MgCd7Te8 (F-43m) by r2SCAN+rVV10 with the gap of HSE06, with independent particles => highest principal long-wave refractive index 2.62, energy of the single oscillator that stands for its dispersion 4.5 eV
W2PN (P-6m2), (10-11) facet by r2SCAN => surface energy 1.55 J/m2
Li2CuSi (F-43m), spin-orbit: if heavy by r2SCAN => logarithmic mean energy of the phonons that couple in r2SCAN, with any correction for spin-orbit coupling 25.2 meV, product of λ and the phonons' mean square energy in r2SCAN, with any correction for spin-orbit coupling 331 meV²
Fe2Al2Sb2O9 (Pbam) by r2SCAN+U => net moment 0.00 μB/atom
CuAl4Sb3Te2 (I-4m2) by HSE06 => theoretical band gap 1.57 eV
Hf2IrAl3 (P21/m) by r2SCAN => volume 17.6 Å³/atom
Pd5P8S2 (P21/c), temperature: 300 by Boltzmann equation in r2SCAN+rVV10 => mean lattice thermal conductivity at 300 K by the Boltzmann equation in r2SCAN 21.38 W/(m K), lattice thermal conductivity in its worst direction at 300 K by the Boltzmann equation in r2SCAN 4.17 W/(m K), ratio of the best direction's lattice thermal conductivity to the worst's at 300 K by the Boltzmann equation in r2SCAN 7.58, mean width of the phonons, as a share of their frequency, at 300 K by the Boltzmann equation in r2SCAN 0.42 %, share of the lattice thermal conductivity that is tunnelling between modes at 300 K by the Boltzmann equation in r2SCAN 0.71 %
ScSbS3 (Pnma) by r2SCAN+rVV10 => theoretical band gap 1.59 eV
Cs3In13As10 (R3m) by r2SCAN+rVV10 => volume 29.7 Å³/atom
TlNbO2Br2 (Amm2) by r2SCAN+rVV10 => energy of formation -1.83 eV/atom
nickel(II) hexacyanoplatinate(IV) (NiPt(CN)6) (Fm-3m) by HSE06 => theoretical band gap 6.11 eV
KNaMo2O4 (P63/mmc) by r2SCAN+U => shear modulus 59 GPa, Young's modulus 150 GPa
LuVO3 (Pnma) by r2SCAN+U, with HSE06's ε∞ => highest vibration at Γ, with the longitudinal shift 717 cm⁻¹, largest principal refractive index 2.20
Sc2NiIn (Fm-3m), (3 3 1) facet, no spin by PBEsol => work function 3.93 eV
Mg2HfB6 (P6/mmm) by r2SCAN => shear modulus 143 GPa, Young's modulus 337 GPa
HoCo2B2 (I4/mmm) by r2SCAN => density 8.77 g/cm³, energy above competing phases -43 meV/atom, states at Fermi level 0.28 per eV per atom